Simulation summary

H-Si(111) surface with each top Si atom singly terminated, etch step (*Si)Si(OH)3 + HCl(g) → *SiH + SiCl(OH)3(g) (HCl breaking the last Si-Si back bond), 1.15 nm² cell by transition-state theory on RPBE//r²SCAN+rVV10 (remark: r2SCAN+rVV10 missed its lab check on barriers) => log10 of the rate of crossing the barrier in s⁻¹ (from the gas at 1 Torr, per free site, 25 °C) -22.3, log10 of the rate of crossing the barrier in s⁻¹ (from the gas at 1 Torr, per free site, 250 °C) -12.0, log10 of the rate of crossing the barrier in s⁻¹ (from the gas at 1 Torr, per free site, 600 °C) -6.5
chlorine-terminated m-HfO2(-111) with a Cl surface density of 9.2 nm⁻², reaction Hf(SCH3)* + 3 Cl* → Hf vacancy + HfCl3(SCH3)(g) at a top Hf atom (originally bonded to 4 O and 3 Cl), 1.31 nm² cell by RPBE//r²SCAN+rVV10 (remark: not checked against measurements; includes the strain of a crowded layer; may include a rearrangement of the surface) => desorption energy of the etch product -0.25 eV
Ga-Zn-O in the amorphous phase (Ga:Zn at. ratio 5:1), O atom (bonded to 2 Ga and 1 Zn; 3.27 Å from the defect) at an O vacancy holding one H (charge +1; as H on metal; the missing O was bonded to 3 Ga; nearest metals Ga at 1.7 Å, Ga at 1.8 Å, Ga at 2.2 Å, Ga at 3.5 Å and Ga at 3.5 Å) by r2SCAN (remark: not checked against measurements; a learned potential made the glass; without the cell's charged background, about 0.2 eV higher per unit of positive charge; with the core hole its sign may differ) => initial-state O 1s binding-energy shift (relative to its element's mean in the defect-free film) -0.54 eV, initial-state O 1s binding-energy shift (relative to the same atom without the defect) 0.15 eV
bare Ru(0001), reaction [C4H9S]* + HfCp(OMe)3 → OMe* + [C4H9S]Hf(C5H5)(OMe)2 (HfCp(OMe)3 = (cyclopentadienyl)trimethoxohafnium) at a full inhibitor layer of butanethiol (bound by BuSH → C4H9S* + ½ H2; 5.7 per nm²), less one molecule per cell,, 1.57 nm² cell, gas at 10 Pa by transition-state theory on optB88-vdW//r²SCAN+rVV10 (remark: not checked against measurements; from a constrained structure, not a true saddle; the separated products may be too high; the true top may be higher; with estimated vibrations) => log10 of the net rate per site in s⁻¹, ignoring competing reactions (150 °C) -34.7, log10 of the net rate per site in s⁻¹, ignoring competing reactions (250 °C) -29.3, log10 of the net rate per site in s⁻¹, ignoring competing reactions (350 °C) -25.5
Rh (rhodium) (Fm-3m), Al-O pair (Al on Rh's site and interstitial O), 108-site supercell, 1.76 Å apart, sharing no host neighbours, O beside 3 Rh by r2SCAN => change in the relaxation volume on pairing -1.9 Å³, largest displacement of a host atom 0.22 Å, Bader charge of Al 2.18 e, shortest Al-Rh distance 2.48 Å, displacement of Al off the lattice site 0.32 Å, Bader charge of O -1.11 e
amorphous SiO2 with a surface OH density of 4.1 nm⁻², band of the torsion of OH bonded to Si (mixed with the bend of OH bonded to Hf and Si; one mode per cell) at the reacting site before the step O-H* + (O)2HfCl2* → (O)3HfCl* + HCl (earlier: HfCl4 binds at O-H and loses Cl as HCl, then the grafted group loses Cl as HCl to another O-H), 1.5 nm² cell by r²SCAN+rVV10 (remark: such values missed their lab check in r2SCAN+rVV10; one small patch, and a learned potential made the glass) => harmonic wavenumber 490 cm-1, harmonic wavenumber with D in place of H 363 cm-1
lone Ru adatom on 3% biaxially compressed W(110) by transition-state theory on PBEsol with r²SCAN+rVV10's prefactor (remark: not checked against measurements) => rate per path of hopping in the easiest direction (25 °C) 0.0010 s⁻¹, rate per path of hopping in the easiest direction (100 °C) 1.2 s⁻¹, rate per path of hopping in the easiest direction (250 °C) 4000 s⁻¹, rate per path of hopping in the easiest direction (400 °C) 350000 s⁻¹
sinoite (disilicon dinitride oxide), F_O–Va_N complex, charge +1, spin 1/2, about C1 symmetry by r²SCAN on HSE06 geometries (remark: this charge is never the stable one) => net spin on all the F atoms 0.02 electrons, net spin on all the N atoms 0.19 electrons, net spin on all the O atoms 0.08 electrons, net spin on all the Si atoms 0.71 electrons
gas-phase reaction SnCl2(NH2)2 → SnCl(NH2)2 + Cl by a collision-limit estimate on r²SCAN-D4//PBE0-D3(BJ) (remark: not checked against measurements) => log10 of an upper bound on the high-pressure rate constant in s⁻¹ (200 °C) -21.9, log10 of an upper bound on the high-pressure rate constant in s⁻¹ (300 °C) -15.1, log10 of an upper bound on the high-pressure rate constant in s⁻¹ (400 °C) -10.3
ZrO2:(La,Ta) in the polar Pca2₁ phase, on 6.25% and 6.25% of cation sites respectively, stress-free, one quasi-random Zr28La2Ta2O64 cell by LDA (remark: not checked against measurements) => Hill bulk modulus 216 GPa, Hill shear modulus 102 GPa
a-ZrO2 on a-Al2O3, Zr atom (bonded to 6 O at 2.01 to 2.45 Å; 2.2 Å from the defect's centre; 2.8 Å into the amorphous ZrO2 from the interface) at an O vacancy (charge 0; 1.7 Å into the amorphous ZrO2 from the interface) in a stack by r²SCAN ΔSCF on HSE06 geometries (remark: atoms' shifts narrowly missed their lab check; one small model of the interface) => core-level Zr 3d binding-energy shift (relative to the mean line inside the amorphous ZrO2 without the defect) -0.45 eV
OH-covered Cu2O(100) (5.6 bridging OH per nm²), a model for native Cu oxide, reaction CoCp(CO)2 → C7H4CoO2* + H* (by C-H scission; CoCp(CO)2 = dicarbonyl(cyclopentadienyl)cobalt), 1.43 nm² cell, gas at 10 Pa by transition-state theory on rev-vdW-DF2//r²SCAN+rVV10 (remark: this method missed its lab check on sticking probabilities; a by-product's leaving isn't counted; the product can fall back, so it assumes a further step that takes 1 s; with estimated vibrations) => log10 of the net rate per site in s⁻¹, ignoring competing reactions (150 °C) -8.4, log10 of the net rate per site in s⁻¹, ignoring competing reactions (250 °C) -7.1, log10 of the net rate per site in s⁻¹, ignoring competing reactions (350 °C) -7.8, log10 of the net rate per site in s⁻¹, ignoring competing reactions (450 °C) -8.6
MgO (Fm-3m), recoiling O atom, bonded to 6 Mg, 184-atom cell at 0 K, kicked about 3° off [211], 33° from pointing at a bonded neighbour, on a line that passes 1.1 Å from the Mg atom 1.8 Å ahead, one trajectory after a recoil of 74 eV by r²SCAN molecular dynamics (remark: the pseudopotentials are a few % off in the closest collision) => kinetic energy of the struck atom (at 314.98 fs) 0.09 eV, kinetic energy of the struck atom (at 468.73 fs) 0.07 eV
gas-phase dissociation In(NHMe) → In + NHMe by B2GP-PLYP-D3(BJ)//ωB97X-D3(BJ) (remark: not checked against measurements) => bond dissociation energy at 0 K 2.75 eV
initially clean TiN(100) with 2.8 O atoms added per nm², recoil ejection of O from the surface, kick along the outward normal to the O atom, which has 1 O-Ti bond to the surface and is outermost, 0.71 nm² cell at 0 K by r²SCAN molecular dynamics (remark: not checked against measurements; from the kinematics of one elastic head-on hit from behind, so not a sputtering threshold) => minimum He ion energy to give the threshold recoil 12.4 eV, minimum Ne ion energy to give the threshold recoil 8.04 eV, minimum Ar ion energy to give the threshold recoil 9.71 eV, minimum Kr ion energy to give the threshold recoil 14.7 eV, minimum Xe ion energy to give the threshold recoil 20.5 eV, minimum electron energy to give the threshold recoil 54.9 keV
fragmentation of adsorbed Si3H8 into SiH3SiH2 and SiH3 adspecies on Si-terminated TaSi2(10-12) by r²SCAN+rVV10//rev-vdW-DF2 (remark: the same calculation in rev-vdW-DF2 missed its lab check; the barrier may be too low, as DFT didn't follow the whole path; it probably has a faster way to split; an earlier saddle may be higher; the top lies below the separated reactants or products) => activation barrier from the adsorbed reactant -0.16 eV, energy of the transition state relative to the gas-phase reactant -1.38 eV
amorphous multicomponent oxide with In, Ga and Zn cations in a mole ratio of 1:2:1, O atom (bonded to 2 In, 1 Ga and 1 Zn at 1.86 to 2.26 Å), defect-free, quenched sample 1 by HSE06 on r²SCAN geometries (remark: such values missed their lab check; a learned potential made the glass) => quadrupole coupling C_Q of ¹⁷O -1.79 MHz
Zr2CuGe4 (Cmcm), r2SCAN structure, axes c < a < b by PBEsol => mean Fermi velocity 5.55 ×10⁵ m/s
CuAu-I ordered InGaAs2 (P-4m2), interstitial beryllium (Be_i) diffusion, an ordered alloy, path: the lowest for long-range travel within one plane, charge +2 by HSE06 (remark: a rival form or path lies close; not checked against measurements) => lowest principal value of the saddle's elastic dipole less the ground state's orientation average (positive if it expands the crystal) -1.0 eV, middle principal value of the saddle's elastic dipole less the ground state's orientation average (positive if it expands the crystal) -0.8 eV, highest principal value of the saddle's elastic dipole less the ground state's orientation average (positive if it expands the crystal) 3.1 eV
HfAl2O5 in non-crystalline form, reaction Al-O + NH3 → Al-NH2 + H-O of one molecule with one Al-O bond, at one 1.85 Å bond picked as typical, with the attacked Al bonded to 5 O, and the leaving O to 3 Al at angles of 100° and 131° to the bond by r²SCAN on r²SCAN+rVV10 geometries (remark: barely checked against measurements; a learned potential made the glass; other bonds change too; probably about 0.2 eV too low, to judge by coupled cluster on molecules; the search is unsure in glasses with a metal; includes the molecule's move from another atom, where it may react more easily) => activation barrier (from the molecule's lowest state beside the bond) 1.82 eV
a 3-atom Ni cluster on monolayer WS2, unreacted with the surface by PBEsol (remark: the same calculation in r2SCAN+rVV10 missed its lab check) => energy of the heaped or upright form less the flat-lying form 1.44 eV
(0001)-oriented α-Al2O3 with a hydroxylated surface (15.3 bridging OH sites/nm²), band of the O-H stretch of weakly hydrogen-bonded OH bonded to two Al (one mode per cell) at the reacting site after the step O-H* + HfI4 → O-HfI3* + HI, 1.4 nm² cell by r²SCAN+rVV10 (remark: not checked against measurements; the product may have lower forms) => infrared intensity (per cell, field normal to the surface) 44 km/mol
ZrSiO4 (zirconium silicate) (I4_1/amd), Va_Si, charge -3, spin 1/2, about Cs symmetry, nucleus: Zr with 8 O at 2.06 to 2.27 Å, 2.06 Å from the atom with the most spin by DD-PBE0 on HSE06 geometries (remark: this charge is never the stable one) => net spin on the atom (in its Voronoi cell) -0.006 electrons
surface dissociation step Al(CH3)2Cl2* + * → Al(CH3)2Cl* + Cl* on Al/Ir-terminated IrAl(110) by rev-vdW-DF2 (remark: this method missed its lab check) => activation barrier from the adsorbed reactant 0.21 eV
gaseous TaF5 by PBE0-D3(BJ) => dipole moment 0.00 D, HOMO energy -12.26 eV, calculated HOMO-LUMO gap 9.85 eV, zero-point energy 29.4 kJ/mol, standard entropy at 298 K 350 J/(mol K)
amorphous InGaZnO4 of low density (5.53 g/cm³), Zn atom (bonded to 4 O; 3.83 Å from the defect) at interstitial H (charge -1; as H on metal; nearest metals Ga at 1.7 Å, Ga at 2.0 Å, Zn at 2.9 Å, Ga at 2.9 Å and Ga at 3.4 Å) by LAK on r²SCAN geometries (remark: such values missed their lab check; a learned potential made the glass; usually not the lowest form at this charge; includes a lasting rearrangement of the glass) => quadrupole coupling C_Q of ⁶⁷Zn -19.7 MHz
gas-phase CF3⁺ production via e⁻ + CF3SH → CF3⁺ + SH + 2e⁻, parent molecule: trifluoromethanethiol by r²SCAN-D4//ωB97X-D3(BJ) (remark: not checked against measurements) => thermochemical threshold energy at 0 K 12.21 eV
SiCl3I on the silicon-terminated PtSi(011) surface, Miller index referred to axes b < a < c by r²SCAN+rVV10//rev-vdW-DF2 (remark: the same calculation in rev-vdW-DF2 missed its lab check) => adsorption energy (negative if bound) -0.54 eV, formation energy (against HCl(g), SiH4(g), HI(g) and H2(g)) -3.68 eV
a-Si3N4 with an areal density of 4.3 per nm² for NH2 and 4.3 per nm² for NH, HfCl4 adsorbed on a full inhibitor layer of methanesulfonic acid (bound by MeSO3H + NH2* → CH3SO3* + NH3; 3.4 per nm²), 1.16 nm² cell by HSE06-D3(BJ)//r²SCAN+rVV10 (remark: not checked against measurements; one patch of a glass that a learned potential made; the slab has a lower form) => molecular adsorption energy (negative if bound) -1.51 eV
bcc sodium, r2SCAN structure by HSE06 => mean Fermi velocity 11.7 ×10⁵ m/s
polar o-Hf0.5Zr0.5O2 with 18.8% of the cations replaced by La and 4.69% of the O sites left vacant as compensation, stress-free, one quasi-random Hf13Zr13La6O61 cell by HSE06 (remark: the polar phase is strongly distorted) => mean static permittivity (at fixed strain) 25.4, static permittivity along the long axis a (at fixed strain) 25.1, static permittivity along b (at fixed strain) 25.0, static permittivity along the polar axis c (at fixed strain) 26.2
HfZrO4 (HZO) (Pc), Cu_i, an ordered alloy, in the lowest form on its migration path by r2SCAN (remark: a rival form or path lies close; not checked against measurements) => lowest principal value of the elastic dipole (positive if it expands the crystal) (charge +1, Fermi level at the valence band top) 9.5 eV, middle principal value of the elastic dipole (positive if it expands the crystal) (charge +1, Fermi level at the valence band top) 10.4 eV, highest principal value of the elastic dipole (positive if it expands the crystal) (charge +1, Fermi level at the valence band top) 15.5 eV